With spin-polarized r2SCAN+rVV10 on geometries relaxed without spin, we obtain for a shorted capacitor of wurtzite Al0.67Sc0.33N (0001) between Pt(111) electrodes (8 cation planes thick, ordered alloy with zigzag chains of the rarer cation, fcc Pt strained to fit the film, abrupt single-domain model, with Hf in place of all the outermost cations at its top interface, at the top electrode) (remark: the same calculation in r2SCAN+rVV10 missed its lab check; includes any change in the interface's bonding) a change in electron Schottky barrier height on polarization reversal (P away from minus toward the electrode) of 1.51 eV.
With RPBE on r2SCAN+rVV10 geometries, we obtain for a polar orthorhombic Hf0.5Zr0.5O2(001) thin film (space group Pca2_1) with silicon-terminated CoSi2(001) top and bottom electrodes shorted together (8 cation planes thick, ordered alloy, fluorite-type CoSi2 strained to fit the film, abrupt single-domain model, polarization counted from cubic fluorite, with 1/2 O added for each outermost cation at its top interface, at the bottom electrode) (remark: the same calculation in r2SCAN+rVV10 missed its lab check; the electrode is strained by up to 5.1%; includes any change in the interface's bonding) a change in electron Schottky barrier height on polarization reversal (P away from minus toward the electrode) of -0.23 eV.
Calculations on a short-circuited Mo(110)/wurtzite Al0.67Sc0.33N(0001)/Mo(110) capacitor (8 cation planes thick, ordered alloy with zigzag chains of the rarer cation, at -1% biaxial strain, bcc Mo strained to fit the film, abrupt single-domain model) with PBEsol with a finer k-mesh on r2SCAN+rVV10 geometries (remark: the same calculation in r2SCAN+rVV10 missed its lab check; the electrode is strained by up to 5.3%; includes any change in the interface's bonding) yield a change in electron Schottky barrier height on polarization reversal (P away from minus toward the electrode) of 0.07 eV.
With PBEsol with a finer k-mesh on r2SCAN+rVV10 geometries, we obtain for a short-circuited Pt(111)/Hf0.5Zr0.5O2(001)/Pt(111) capacitor with a polar Pca2_1 film (tFE = 8 cation layers, ordered alloy, Pt (FCC) strained to match the FE, single domain, abrupt metal/FE interfaces, P = 0 for cubic fluorite) (remark: the same calculation in r2SCAN+rVV10 missed its lab check; the electrode is strained by up to 5.7%; an electrode reconstructed; includes any change in the interface's bonding) a change in electron Schottky barrier height on polarization reversal (P away from minus toward the electrode) of -0.39 eV.
Calculations on a shorted capacitor of polar (Pca21) HfO2 (001) between Ti-ended TiN(111) electrodes (8 cation planes thick, rock-salt TiN strained to fit the film, abrupt single-domain model, polarization counted from cubic fluorite) with TASK on r2SCAN+rVV10 geometries (remark: the same calculation in r2SCAN+rVV10 missed its lab check; includes any change in the interface's bonding) yield a change in electron Schottky barrier height on polarization reversal (P away from minus toward the electrode) of -0.11 eV.
Calculations on a shorted capacitor of polar (Pca21) Hf0.5Zr0.5O2 (001) on Ti-ended TiN(111) and under Pd(111) (8 cation planes thick, ordered alloy, rock-salt TiN and fcc Pd strained to fit the film, abrupt single-domain model, polarization counted from cubic fluorite, at the bottom electrode) with spin-polarized r2SCAN+rVV10 on geometries relaxed without spin (remark: the same calculation in r2SCAN+rVV10 missed its lab check; the top electrode is strained by up to 5.4%; includes any change in the interface's bonding) yield a change in electron Schottky barrier height on polarization reversal (P away from minus toward the electrode) of 0.82 eV.
Calculations on an orthorhombic (Pca2_1) Hf0.5Zr0.5O2(001) ferroelectric capacitor with Ti-terminated TiN(111) electrodes at zero bias (8 cation planes thick, ordered alloy, rock-salt TiN strained to fit the film, abrupt single-domain model, polarization counted from cubic fluorite, with 1 O added for each outermost cation at its top interface, at the bottom electrode) with LDA on r2SCAN+rVV10 geometries (remark: the same calculation in r2SCAN+rVV10 missed its lab check; a band edge is near the Fermi level in r2SCAN+rVV10, so carriers may spill into the film; electrons in the film probably pin an interface's barrier; includes any change in the interface's bonding) yield a change in electron Schottky barrier height on polarization reversal (P away from minus toward the electrode) of 0.42 eV.
Calculations on a shorted capacitor of wurtzite Al0.67Sc0.33N (0001) between Ti-ended TiN(111) electrodes (8 cation planes thick, ordered alloy with zigzag chains of the rarer cation, rock-salt TiN strained to fit the film, single domain, with 1/3 F added for each outermost cation at its top interface, at the bottom electrode) with PBEsol with a finer k-mesh on r2SCAN+rVV10 geometries (remark: the same calculation in r2SCAN+rVV10 missed its lab check; the electrode is strained by up to 5.6%; an interface reacted; a band edge is near the Fermi level in r2SCAN+rVV10, so carriers may spill into the film; includes any change in the interface's bonding) yield a change in electron Schottky barrier height on polarization reversal (P away from minus toward the electrode) of -1.12 eV.
Calculations on a short-circuited IrAl/PbZr0.5Ti0.5O3/IrAl (001) heterostructure with Ir-terminated IrAl and with PbZr0.5Ti0.5O3 in the tetragonal P4mm phase (16 cation planes thick, ending in (Zr,Ti)O2 below and PbO above, ordered alloy, CsCl-type IrAl strained to fit the film, abrupt single-domain model, at the top electrode) with PBEsol on r2SCAN+rVV10 geometries (remark: the same calculation in r2SCAN+rVV10 missed its lab check; the electrode is strained by up to 5.7%; sensitive to the k-mesh; carriers spilled into the film in r2SCAN+rVV10, so barriers and fields reflect a pinned band edge, not the interface; includes any change in the interface's bonding) yield a change in electron Schottky barrier height on polarization reversal (P away from minus toward the electrode) of 0.18 eV.
Calculations on a shorted capacitor of polar (Pca21) Hf0.5Zr0.5O2 (001) between W(110) electrodes (8 cation planes thick, ordered alloy, bcc W strained to fit the film, abrupt single-domain model, polarization counted from cubic fluorite, with 1/6 O removed for each outermost cation at its top interface, at the bottom electrode) with LDA on r2SCAN+rVV10 geometries (remark: the same calculation in r2SCAN+rVV10 missed its lab check; includes any change in the interface's bonding) yield a change in electron Schottky barrier height on polarization reversal (P away from minus toward the electrode) of -0.44 eV.
With LDA on r2SCAN+rVV10 geometries, we obtain for a short-circuited Mo(110)/Hf0.5Zr0.5O2(001)/Mo(110) capacitor with a polar Pca2_1 film (8 cation planes thick, ordered alloy, bcc Mo strained to fit the film, abrupt single-domain model, polarization counted from cubic fluorite, with 1/2 H added for each outermost cation at its top interface, at the top electrode) (remark: the same calculation in r2SCAN+rVV10 missed its lab check; includes any change in the interface's bonding) a change in electron Schottky barrier height on polarization reversal (P away from minus toward the electrode) of -0.40 eV.
With r2SCAN+rVV10, we obtain for a capacitor stack at 0 V (film: wurtzite ZnO (0001), both electrodes: N-terminated MoN (0001)) (8-cation-layer film, MoN electrodes (NiAs structure) strained to the film's lattice, monodomain, sharp interfaces) (remark: this method missed its lab check; an electrode reconstructed; carriers spilled into the film in r2SCAN+rVV10, so barriers and fields reflect a pinned band edge, not the interface; includes any change in the interface's bonding) a change in electron Schottky barrier height on polarization reversal (P away from minus toward the electrode) of 0.50 eV and a λ_eff of 0.027 Å.
Calculations on a shorted capacitor of tetragonal (P4mm) PbZr0.5Ti0.5O3 (001) between TiN(001) electrodes (16 cation planes thick, ending in (Zr,Ti)O2 below and PbO above, ordered alloy, rock-salt TiN strained to fit the film, abrupt single-domain model, at the top electrode) with PBEsol with a finer k-mesh on r2SCAN+rVV10 geometries (remark: the same calculation in r2SCAN+rVV10 missed its lab check; the electrode is strained by up to 5.5%; sensitive to spin; a band edge may be pinned at the Fermi level; carriers spilled into the film in r2SCAN+rVV10, so barriers and fields reflect a pinned band edge, not the interface; electrons in the film probably pin an interface's barrier; includes any change in the interface's bonding) yield a change in electron Schottky barrier height on polarization reversal (P away from minus toward the electrode) of -0.15 eV.
Calculations on a wurtzite Al0.75Y0.25N(0001) film sandwiched between C-terminated TaC(111) electrodes under short-circuit conditions (8 cation layers thick, ordered alloy with minority cations in zigzag chains, rock-salt TaC strained to match the film, abrupt interfaces, single domain) with r2SCAN+rVV10 (remark: this method missed its lab check; the electrode is strained by up to 6.2%; includes any change in the interface's bonding) yield a change in electron Schottky barrier height on polarization reversal (P away from minus toward the electrode) of -0.93 eV and a λ_eff of -0.034 Å.
Calculations on an orthorhombic (Pca2_1) ZrO2(001) ferroelectric capacitor with Ti-terminated TiN(111) electrodes at zero bias (8 cation planes thick, rock-salt TiN strained to fit the film, abrupt single-domain model, polarization counted from cubic fluorite, with 1 O removed for each outermost cation at its top interface, at the bottom electrode) with RPBE on r2SCAN+rVV10 geometries (remark: the same calculation in r2SCAN+rVV10 missed its lab check; a band edge is near the Fermi level in r2SCAN+rVV10, so carriers may spill into the film; electrons in the film probably pin an interface's barrier; includes any change in the interface's bonding) yield a change in electron Schottky barrier height on polarization reversal (P away from minus toward the electrode) of 0.50 eV.
Calculations on a short-circuited Ru(0001)/HfO2(111)/Ru(0001) capacitor with a polar Pca2_1 film (6 cation planes thick, hcp Ru strained to fit the film, abrupt single-domain model, polarization counted from cubic fluorite, with 1/2 H added for each outermost cation at its top interface, at the bottom electrode) with PBEsol with a finer k-mesh on r2SCAN+rVV10 geometries (remark: the same calculation in r2SCAN+rVV10 missed its lab check; includes any change in the interface's bonding) yield a change in electron Schottky barrier height on polarization reversal (P away from minus toward the electrode) of -0.20 eV.